Computed values

When BeMg3S2Te2 in R3m is calculated with HSE06 hybrid DFT, the volume per atom is 25 A^3/atom.
We ran r2SCAN meta-GGA on MgMnRhPt in F-43m and found that its elastic stiffness constant C12 is 119.7 GPa, its elastic stiffness constant C44 is 97.31 GPa, its largest atomic spin magnetic moment is 4.051 Bohr magnetons, its VRH Poisson's ratio is 0.290, its longitudinal acoustic velocity (polycrystalline average) is 4.874 km s⁻¹ and its S-wave velocity of the polycrystalline material is 2.650 km s⁻¹.